Calculated properties

When an isolated Ti adatom at the A-type step (square microfacet) of Pt(111) is calculated with transition-state theory on RPBE with PBEsol's prefactor (remark: the same calculation in r2SCAN+rVV10 missed its lab check on barriers; the prefactor is assumed, and may be tenfold off), the single-path rate of adatom descent at the step via atomic exchange at 25 °C is 1.3e+11 s⁻¹.
When a Ga atom (bonded to 4 O; 3.07 Å from the defect) at an O vacancy (charge +2; the missing O was bonded to 3 Ga; nearest metals Ga at 1.6 Å, Ga at 2.1 Å, Ga at 2.2 Å, Ga at 3.1 Å and Ga at 3.3 Å) in glassy Ga2O3 is calculated with LAK on r2SCAN geometries (remark: such values missed their lab check; a learned potential made the glass; includes a lasting rearrangement of the glass; the sign means little, as η is near 1), the ⁷¹Ga C_Q is -14.4 MHz.
We ran r2SCAN+rVV10//rev-vdW-DF2 on atomic silicon adlayer on the θ-CuAl2(101) surface with Al/Cu termination (A = 1.41 nm²) (remark: not checked against measurements) and found that its mean energy of formation per adsorbate from SiH4(g) and H2(g) at 0.7 per nm² is -0.05 eV and its mean energy of formation per adsorbate from SiH4(g) and H2(g) at 4.3 per nm² is -0.40 eV.
We ran r2SCAN ΔSCF on r2SCAN+rVV10 geometries on a surface O atom (bonded to H and 2 Al, and to Ni of the adsorbate; donating 2 H bonds to O; 0.1 Å above the adsorbate-free surface's top heavy atom) beside the adsorbed product of the step Ni(CO)4 → Ni(CO)3* + CO on hydroxylated (0001) surface of α-Al2O3 with a bridging OH density of 15.3 nm⁻² (surface concentration Γ = 0.73 nm⁻²) (remark: its lab check passed, but had no case like this; the product may have lower forms) and found that its E_B(O 1s) (adsorbate-free surface E_vac = 0, calibrated to one experimental line) is 535.82 eV, its E_B(O 1s) − E_B(substrate O 1s) is 1.58 eV, its O 1s CLS in the initial-state approximation, relative to the substrate peak is 1.30 eV and its final-state relaxation term in BE(O 1s) − BE(substrate O 1s) is 0.28 eV.
We ran ωB97M-V/SMD//B3LYP-D4 on the transition structure of aqueous Ge-Si bond scission by water in the GeH2F-SiH3 cluster representing SiGe (3 further explicit waters, in pure water, direct path with no adduct; at this point: Ge-O forms, Ge-Si breaks and 3 H transfers) and found that its Wiberg index of the scissile Ge–Si bond to the leaving group is 0.22, its partial charge on the central Ge from IAO population analysis is 1.17 e, its leaving-silicon IAO charge is -0.18 e and its Wiberg bond index of the forming Ge–O bond is 0.73.
When a substitutional Pd impurity in Ge (ground-state configuration in each charge state) is calculated with DFT-r2SCAN (remark: the spin is unsure), the V_rel (q = 0) is -1.3 Å³, the biaxial strain coefficient of the defect formation energy ((001) plane, tensile positive), lowest value over all orientations, charge state 0 is -59 meV/%, the largest (most positive or least negative) strain derivative of the formation energy among defect orientations, (001) biaxial tension, q = 0 is 140 meV/%, the strain sensitivity of the defect formation energy under [110] uniaxial tensile stress, signed minimum over orientations (q = 0) is -29 meV/% and the highest slope of formation energy vs. tensile strain among defect orientations, uniaxial stress along [110], charge 0 is 69 meV/%.
We ran harmonic transition-state theory on r2SCAN+rVV10//rev-vdW-DF2 on the reaction HI* → H* + I* on Ru(0001) precovered with 2.9 CH2CHCH2 per nm² (1.02 nm² cell) (remark: the same calculation in rev-vdW-DF2 missed its lab check on clean surfaces' barriers) and found that its log₁₀ of the forward rate constant k_f (s⁻¹) at 200 °C is 10.4, its log₁₀ of the forward rate constant k_f (s⁻¹) at 300 °C is 10.8, its log₁₀ of the forward rate constant k_f (s⁻¹) at 400 °C is 11.1 and its log₁₀(k_−1/s⁻¹), reverse step, per site with θ = 1 for each reacting adsorbate, T = 300 °C is -11.1.
When Be on Al's site next to Si on Al's site in zinc-blende AlAs (F-43m) (charge 0, atom: Si with 4 As at 2.38 to 2.41 Å, part of the defect) is calculated with r2SCAN ΔSCF (remark: such values missed their lab check; one k-point can split like atoms by about 0.3 eV; the frozen core may make Si's shifts 10 to 20% too large), the initial-state Si 2p binding-energy shift with respect to the Si_Al defect with charge +1 is -0.37 eV.
We ran DFT-r2SCAN on an O atom (bonded to 2 Ga and 1 Zn; 2.76 Å from the defect) at an O vacancy holding one H (charge -1; as H on metal; the missing O was bonded to 1 Ga and 2 Zn; nearest metals Zn at 1.6 Å, Ga at 1.7 Å, Zn at 2.1 Å, Zn at 3.2 Å and Ga at 3.3 Å) in amorphous InGaZnO_x (In/Ga/Zn molar ratio 1/1/2) (remark: such values missed their lab check; a learned potential made the glass; it may ionize in a larger cell; metals trap two of the electrons, and in HSE06 such forms are almost never as stable as charge +1) and found that its C_Q (e²qQ/h) of ¹⁷O is 4.33 MHz and its asymmetry η_Q of the quadrupole coupling tensor is 0.57.
We ran detailed balance with unit sticking on optB88-vdW//rev-vdW-DF2 on CO adsorbed on Ir(100) (remark: the same calculation in rev-vdW-DF2 missed its lab check on binding energies) and found that its desorption rate constant at 200 °C, log10(k/s⁻¹) is -7.1, its desorption rate constant at 300 °C, log10(k/s⁻¹) is -3.2 and its desorption rate constant at 400 °C, log10(k/s⁻¹) is -0.4.
When O substituting for F in alpha-CaF2 (net magnetization 1 μB (q = +2), 0 μB (q = +1)) is calculated with DD-r2SCAN, the ΔQ (+2/+1) is 4.14 amu^½ Å and the maximum atomic displacement between charge states +2 and +1 is 0.37 Å.
We ran r2SCAN+rVV10 on r2SCAN geometries on cleavage along the (111) plane of Pt3Ti intermetallic (#221) (L1₂ structure, cleaved between planes 2.26 Å apart, both faces terminated by mixed Pt–Ti layers) (remark: not checked against measurements) and found that its work of cleavage into two relaxed (1×1) surfaces is 4.40 J/m2, its ideal work of separation W_sep to create two unrelaxed surfaces is 4.72 J/m2 and its maximum traction under rigid separation (estimated at the r2SCAN peak-traction opening) is 32.8 GPa.
We ran DFT-HSE06 on a pair made of Li substituting for Zn and a Ga-on-Zn antisite in indium gallium zinc oxide InGaZnO4 (#10) (Ga and Zn ordered in rows, charge +1, spin 1/2, about C1 symmetry, nucleus: O with 2 Ga at 1.85 to 2.12 Å and 2 Zn at 2.05 to 2.06 Å, 2.62 Å from the atom with the most spin) and found that its site-projected net spin of p character (PAW sphere) is 0.058 electrons.
We ran DFT-r2SCAN on a Ga atom (bonded to 4 O at 1.79 to 1.88 Å) in non-crystalline Ga-Zn oxide of metal composition Ga:Zn = 1:1 (defect-free, melt-quenched sample 7) (remark: such values missed their lab check; a learned potential made the glass) and found that its ⁷¹Ga C_Q is -18.7 MHz and its asymmetry η_Q of the quadrupole coupling tensor is 0.68.
We ran r2SCAN on HSE06 geometries on Hg substituting for Hf in m-HfO2 (charge -3, spin 1/2, about C1 symmetry, nucleus: O with 3 Hf at 2.06 to 2.12 Å, 2.39 Å from the atom with the most spin) (remark: this charge is never the stable one; in a test radical the isotropic part was over 25% off the all-electron value) and found that its ¹⁷O hyperfine coupling (A_xx + A_yy + A_zz)/3 is -94.6 MHz and its ¹⁷O anisotropic hfi parameter (A∥ − a)/2 is -7.33 MHz.
We ran r2SCAN molecular dynamics on the recoil ejection of Mo from the surface of molybdenum (110) (clean starting surface, added nitrogen coverage 1.2 nm⁻²) (Mo kicked along the outward surface normal with 9.643 eV, bonded by 10 Mo-Mo and 1 Mo-N bonds, 1.10 Å beneath the topmost atom, 0.84 nm² supercell, T = 0 K, single trajectory) and found that its force pulling the Mo atom back toward the surface at 13.41 fs is 2.50 eV/Å, its force pulling the Mo atom back toward the surface at 24.42 fs is 1.92 eV/Å, its force pulling the Mo atom back toward the surface at 38.48 fs is 1.99 eV/Å, its force pulling the Mo atom back toward the surface at 51.09 fs is 2.44 eV/Å, its force pulling the Mo atom back toward the surface at 67.62 fs is 2.69 eV/Å and its force pulling the Mo atom back toward the surface at 87.27 fs is 2.58 eV/Å.
We ran rev-vdW-DF2 on the reaction Rh(CH2CHCHCH2)(Cp)* → Rh(CH2CHCHCH2)* + (Cp)* on Rh(100) (remark: this method missed its lab check; an adsorbate's ring lies on the surface, and has nearly left its metal; it probably has a faster way to split) and found that its E_TS − E_IS, with the adsorbed reactant as initial state is 0.68 eV.
When a single Sn adatom on bare β-Si3N4(0001) is calculated with transition-state theory on rev-vdW-DF2 with r2SCAN+rVV10's prefactor (remark: the same calculation in r2SCAN+rVV10 missed its lab check on barriers; the surface is metastable, as it has a lower form), the single-path hopping rate in the most favourable direction at 25 °C is 0.045 s⁻¹, the single-path hopping rate in the most favourable direction at 100 °C is 26 s⁻¹, the single-path hopping rate in the most favourable direction at 250 °C is 36000 s⁻¹ and the single-path hopping rate in the most favourable direction at 400 °C is 2e+06 s⁻¹.
We ran PBEsol ΔSCF on r2SCAN geometries on a pair made of Ga substituting for Si and F substituting for C in 4H-SiC (#186) (4H polytype, charge +2, on the Si site with 4 C at 1.89 to 1.90 Å and the C site with 4 Si at 1.89 Å, atom: Ga with 3 C at 1.93 to 1.94 Å and 1 F at 2.36 Å, part of the defect) (remark: such values missed their lab check, which had only other elements) and found that its Ga 2p BE shift referenced to the gallium-on-silicon defect with charge -1 is 2.06 eV.
We ran RPBE//rev-vdW-DF2 on the reaction H2O* → OH* + H* on Al-terminated D023-ZrAl3(110) (remark: not checked against measurements) and found that its Δ_rE for separately adsorbed species is -1.21 eV.
When one impact of a neutral 50 eV Ar atom on Si(100)-(2×1):H with one H per dimer Si atom (incident at 55° from the normal, on a line that passes 1.07 Å from H 1.4 Å above the top and 1.85 Å from Si at the top, slab at 0 K) is calculated with r2SCAN molecular dynamics (remark: one trajectory, not a mean), the max. Ar depth relative to the highest host atom (positive below, negative above) is 0.35 Å, the projectile–H distance of closest approach is 1.68 Å, the projectile–Si distance of closest approach is 1.50 Å, the maximum recoil energy of any Si target atom is 19.20 eV and the maximum recoil energy of any H target atom is 2.17 eV.
When solid Zr(C15H28N3)(NMe2)3 (C15H28N3 has SMILES CN(C)C(=NC1CCCCC1)[N-]C1CCCCC1) (molecular solid, P21/c, 4 f.u. per primitive cell, assumed isostructural with the titanium analogue) is calculated with rev-vdW-DF2, the density is 1.260 g/cm³ and the unique-axis lattice constant is 11.127 Å.
We ran LAK with a full core hole on r2SCAN geometries on an O atom (neighbours Zn at 1.91 Å (which has 4 O), In at 2.11 Å (5 O), In at 2.14 Å (6 O), Zn at 2.26 Å (5 O)) in amorphous InGaZnO_x (In/Ga/Zn molar ratio 4/2/3) (defect-free quenched configuration #5, spectral broadening 1 eV, measured ZnO peak used as the energy calibration standard) (remark: not checked against measurements; a learned potential made the glass) and found that its O K-edge absorption cross section at the 1st of 2 peaks is 0.92 Mb and its O K-edge XAS intensity at the top of peak 2 of 2 (as a cross section) is 0.65 Mb.
We ran DFT-r2SCAN on Ir substituting for La in hexagonal La2O3 (remark: the spin is unsure) and found that its N_unpaired (q = -2) is 0.0, its N_unpaired (q = -4) is 0.0, its μ_Ir in the PAW sphere at defect charge state q = +4 is 1.18 Bohr magnetons, its μ_Ir in the PAW sphere at defect charge state q = +3 is 1.64 Bohr magnetons, its μ_Ir in the PAW sphere at defect charge state q = +2 is 1.25 Bohr magnetons and its μ_Ir in the PAW sphere at defect charge state q = +1 is 1.78 Bohr magnetons.